Simulation summary

Crystal; System; Functional; Remark; Result
isolated neutral C–Ne diatomic system; lowest electronic state found, spin-unrestricted; scalar-relativistic r²SCAN; -; "difference between the numbers of majority- and minority-spin electrons at 1.4 Å 2; difference between the numbers of majority- and minority-spin electrons at 1.5 Å 2; difference between the numbers of majority- and minority-spin electrons at 1.6 Å 2; difference between the numbers of majority- and minority-spin electrons at 1.8 Å 2; difference between the numbers of majority- and minority-spin electrons at 2 Å 2; difference between the numbers of majority- and minority-spin electrons at 2.2 Å 2"
isolated neutral Al–Tc diatomic system; lowest electronic state found, spin-unrestricted; scalar-relativistic LDA; unlike r2SCAN's; "difference between the numbers of majority- and minority-spin electrons at 1.6 Å 2; difference between the numbers of majority- and minority-spin electrons at 1.8 Å 2"
isolated neutral Ba–La diatomic system; lowest electronic state found, spin-unrestricted; scalar-relativistic r²SCAN; -; "difference between the numbers of majority- and minority-spin electrons at 1.4 Å 5; difference between the numbers of majority- and minority-spin electrons at 1.5 Å 5; difference between the numbers of majority- and minority-spin electrons at 1.6 Å 5; difference between the numbers of majority- and minority-spin electrons at 1.8 Å 3; difference between the numbers of majority- and minority-spin electrons at 2 Å 3; difference between the numbers of majority- and minority-spin electrons at 2.2 Å 3"
isolated neutral Kr–Ba diatomic system; lowest electronic state found, spin-unrestricted; scalar-relativistic MP2; unlike r2SCAN's; "difference between the numbers of majority- and minority-spin electrons at 1.3 Å 2; difference between the numbers of majority- and minority-spin electrons at 1.5 Å 0.00; difference between the numbers of majority- and minority-spin electrons at 1.6 Å 0.00"